First-principles data

Task: estimate the r2SCAN+rVV10 result for Ti$_{3}$SbS$_{8}$ (R$\bar{3}$m, rhombohedral).
Answer: interband ε2 (3 eV) 3.9 and interband ε2 (5 eV) 7.7

Q: What does DFT (r2SCAN) give for LaIrIn (Pnma, orthorhombic)?
A: The interband ε2 (3 eV) is 16 and the interband ε2 (5 eV) is 8.5.

Q: What does DFT (r2SCAN) give for TaPt5 (Cmmm)?
A: The interband ε2 (0.5 eV) is 78, the interband ε2 (0.75 eV) is 35, the interband ε2 (1 eV) is 27, the interband ε2 (1.25 eV) is 29, the interband ε2 (1.5 eV) is 33 and the interband ε2 (2 eV) is 38.

Task: estimate the DFT (r2SCAN) result for Sc4GaPSe2 (P2/m).
Answer: interband ε2 (3 eV) 9.1 and interband ε2 (5 eV) 7.8

Q: What does DFT (r2SCAN) give for Ca$_{4}$GaP (P4/mmm, tetragonal)?
A: The interband ε2 (0.5 eV) is 7.8, the interband ε2 (0.75 eV) is 6.6, the interband ε2 (1 eV) is 7.2, the interband ε2 (1.25 eV) is 10, the interband ε2 (1.5 eV) is 10 and the interband ε2 (2 eV) is 6.2.

Task: estimate the DFT (r2SCAN) result for YZn$_{3}$Ga$_{2}$ (Immm, orthorhombic).
Answer: interband ε2 (3 eV) 19 and interband ε2 (5 eV) 6.2

Task: estimate the DFT (r2SCAN) result for Mg$_{7}$Rh$_{3}$ (C2/m, monoclinic).
Answer: interband ε2 (3 eV) 12 and interband ε2 (5 eV) 3.9

Q: What does DFT (r2SCAN) give for Y2Pt2Ga3 (C2/m)?
A: The interband ε2 (3 eV) is 9.6 and the interband ε2 (5 eV) is 8.5.

Task: estimate the r2SCAN+rVV10 result for Sr5YS6 (C2/m).
Answer: interband ε2 (0.5 eV) 1.5, interband ε2 (0.75 eV) 0.37, interband ε2 (1 eV) 0.12, interband ε2 (1.25 eV) 0.05, interband ε2 (1.5 eV) 0.14 and interband ε2 (2 eV) 0.16

Q: What does DFT (r2SCAN) give for ScAu$_{6}$Zn$_{6}$ (Immm, orthorhombic)?
A: The interband ε2 (3 eV) is 12 and the interband ε2 (5 eV) is 5.0.

Q: What does DFT (r2SCAN) give for GeP$_{3}$ (R$\bar{3}$m, rhombohedral)?
A: The interband ε2 (0.5 eV) is 12, the interband ε2 (0.75 eV) is 25, the interband ε2 (1 eV) is 36, the interband ε2 (1.25 eV) is 16, the interband ε2 (1.5 eV) is 8.1 and the interband ε2 (2 eV) is 9.5.

Task: estimate the DFT (r2SCAN) result for Y$_{2}$W$_{2}$C$_{3}$ (C2/m, monoclinic).
Answer: interband ε2 (3 eV) 9.5 and interband ε2 (5 eV) 9.0

Task: estimate the DFT (r2SCAN) result for YScIrAg (F-43m).
Answer: interband ε2 (0.5 eV) 42, interband ε2 (0.75 eV) 49, interband ε2 (1 eV) 25, interband ε2 (1.25 eV) 12, interband ε2 (1.5 eV) 9.5 and interband ε2 (2 eV) 12

Q: What does DFT (r2SCAN) give for MgPt (Pm$\bar{3}$m, cubic)?
A: The interband ε2 (0.5 eV) is 32, the interband ε2 (0.75 eV) is 19, the interband ε2 (1 eV) is 16, the interband ε2 (1.25 eV) is 17, the interband ε2 (1.5 eV) is 17 and the interband ε2 (2 eV) is 14.

Task: estimate the DFT (r2SCAN) result for ScRhCuGa (F$\bar{4}$3m, cubic).
Answer: interband ε2 (3 eV) 15 and interband ε2 (5 eV) 12

Q: What does DFT (r2SCAN) give for ScMnRu$_{2}$ (P4/mmm, tetragonal)?
A: The interband ε2 (3 eV) is 17 and the interband ε2 (5 eV) is 14.

Q: What does DFT (r2SCAN) give for Sr$_{3}$Pd$_{2}$Sn$_{4}$ (C2/m, monoclinic)?
A: The interband ε2 (3 eV) is 12 and the interband ε2 (5 eV) is 6.0.

Task: estimate the DFT (r2SCAN) result for ReBe$_{2}$ (P6$_{3}$/mmc, hexagonal).
Answer: interband ε2 (3 eV) 20 and interband ε2 (5 eV) 13

Q: What does DFT (r2SCAN) give for Ac$_{2}$H$_{5}$ (I4$_{1}$/amd, tetragonal)?
A: The interband ε2 (3 eV) is 1.5 and the interband ε2 (5 eV) is 6.1.

Task: estimate the r2SCAN+rVV10 result for IrNb$_{3}$S$_{8}$ (C2/m, monoclinic).
Answer: interband ε2 (0.5 eV) 35, interband ε2 (0.75 eV) 14, interband ε2 (1 eV) 8.3, interband ε2 (1.25 eV) 6.2, interband ε2 (1.5 eV) 8.5 and interband ε2 (2 eV) 7.5

Q: What does DFT (r2SCAN) give for SrSc$_{4}$Pt$_{5}$ (P4/mmm, tetragonal)?
A: The interband ε2 (0.5 eV) is 35, the interband ε2 (0.75 eV) is 29, the interband ε2 (1 eV) is 39, the interband ε2 (1.25 eV) is 26, the interband ε2 (1.5 eV) is 21 and the interband ε2 (2 eV) is 7.8.

Task: estimate the r2SCAN+rVV10 result for InSnSe$_{2}$ (I4mm, tetragonal).
Answer: interband ε2 (3 eV) 19 and interband ε2 (5 eV) 6.9

Q: What does DFT (r2SCAN) give for SrPd$_{2}$SnSb (P4/nmm, tetragonal)?
A: The interband ε2 (0.5 eV) is 47, the interband ε2 (0.75 eV) is 33, the interband ε2 (1 eV) is 23, the interband ε2 (1.25 eV) is 18, the interband ε2 (1.5 eV) is 17 and the interband ε2 (2 eV) is 8.2.

Q: What does DFT (r2SCAN) give for BaNb$_{3}$S$_{6}$ (P6$_{3}$/mcm, hexagonal)?
A: The interband ε2 (0.5 eV) is 0.27, the interband ε2 (0.75 eV) is 0.00, the interband ε2 (1 eV) is 0.00, the interband ε2 (1.25 eV) is 0.00, the interband ε2 (1.5 eV) is 0.00 and the interband ε2 (2 eV) is 3.3.